SnCrSbO₆ [No. 102] | r2SCAN+U shifted to the HSE06 gap | absorption threshold for vertical transitions at α = 1 μm⁻¹: 4.55 eV | calculated onset energy in excess of the band gap Eg: 0.98 eV | absorption threshold for vertical transitions at α = 10 μm⁻¹: 5.14 eV | absorption coefficient at 589 nm from direct transitions: 0.00 per μm | η_max of an ideal 0.5 μm thick solar cell (direct transitions only): 0.0 %